Calculated properties

We ran r2SCAN+rVV10 on a cubic vanadium(111)/hexagonal molybdenum disulfide (0001) stack and found that its shortest distance across the interface is 2.15 Å and its interface dipole (ID) is -1.31 eV. When Fm-3m LuS(100) on Pnma CaSnO3(001) is calculated with r2SCAN+rVV10, the shortest distance across the interface is 1.97 Å and the interface dipole (ID) is -0.964 eV. We ran r2SCAN+rVV10 on a hexagonal ThNi2(10-11)/rhombohedral Sr3P2O8(01-12) stack, fit 2 and found that its shortest distance across the interface is 2.39 Å and its interface dipole (ID) is 0.977 eV. We ran r2SCAN+rVV10 on a tetragonal Ta2Se(001)/cubic carbon(100) stack and found that its shortest distance across the interface is 1.95 Å. We ran r2SCAN+rVV10 on P63/mmc Nb4AlC3(0001) on P-4m2 AlGaAs2(100) [zincblende (110)] and found that its shortest distance across the interface is 2.58 Å and its interface dipole (ID) is 0.249 eV. When a tetragonal tetrapalladium sulfide (001)/cubic RbHgF3(100) stack is calculated with r2SCAN+rVV10, the shortest distance across the interface is 2.09 Å and the interface dipole (ID) is 0.112 eV. We ran r2SCAN+rVV10 on P63/mmc Ti2AlC(0001) on P42/nmc HfO2(101), fit 2 and found that its shortest distance across the interface is 2.04 Å and its interface dipole (ID) is 1.39 eV. When a cubic cobalt monosilicide (100)/hexagonal cadmium sulfide (11-20) stack is calculated with r2SCAN+rVV10, the shortest distance across the interface is 2.23 Å and the interface dipole (ID) is -0.250 eV. When Pa-3 PdAs2(110) on R-3m NaInSe2(10-14) is calculated with r2SCAN+rVV10, the shortest distance across the interface is 2.48 Å and the interface dipole (ID) is 0.844 eV. We ran r2SCAN+rVV10 on a tetragonal titanium trialuminide (112)/cubic boron nitride (110) stack and found that its shortest distance across the interface is 1.95 Å and its interface dipole (ID) is -0.771 eV. We ran r2SCAN+rVV10 on a cubic calcium(110)/hexagonal barium nickelate (10-10) stack and found that its shortest distance across the interface is 2.06 Å and its interface dipole (ID) is 0.214 eV. When Im-3m Nb(100) on Pnma SrY2O4(001) is calculated with r2SCAN+rVV10, the shortest distance across the interface is 2.05 Å and the interface dipole (ID) is 1.60 eV. We ran r2SCAN+rVV10 on a trigonal tantalum hemicarbide (01-11)/tetragonal bismuth oxytelluride (103) stack and found that its shortest distance across the interface is 2.00 Å and its interface dipole (ID) is 0.511 eV. When a cubic silicon(110)/cubic gallium arsenide (100) stack, fit 2 is calculated with r2SCAN+rVV10, the shortest distance across the interface is 2.34 Å. When Cmcm ScGe2(021) on Pnma LaYO3(100) is calculated with r2SCAN+rVV10, the shortest distance across the interface is 1.94 Å and the interface dipole (ID) is 1.07 eV. We ran r2SCAN+rVV10 on 4H SiC(0001)B on P63mc GaN(0001)A, fit 3 and found that its shortest distance across the interface is 1.94 Å.